Rb2AuBr (R-3m, #166) was studied in r²SCAN, where its lowest zone-center optical phonon frequency (negative if imaginary) equals 48.63 cm⁻¹, its average electronic part of the relative permittivity equals 2.983, its n_avg (long-wavelength limit, mean over directions) equals 1.727 and its Δn (ne − no) equals -0.039.
Within PET-MAD-S 1.6 (machine-learned potential), In4PBiSb2 (R3m, #160) is found to have a lowest zone-center optical phonon frequency (negative if imaginary) of 28.25 cm⁻¹.
Within PBEsol, NbAu2 (P6/mmm) is found to have a lowest zone-center optical phonon frequency (negative if imaginary) of 56.53 cm⁻¹.
KLuO2 (P6_3/mmc, #194) was studied in PBEsol, where its lowest zone-center optical phonon frequency (negative if imaginary) equals 40.91 cm⁻¹, its average electronic part of the relative permittivity equals 3.747, its average κL at 300 K equals 10.34 W/mK, its κ_lat ⊥ c at 300 K equals 13.39 W/mK, its c-axis κ_lat at 300 K equals 4.217 W/mK and its Tr(κL)/3 at 300 K with zero isotopic mass variance equals 10.40 W/mK.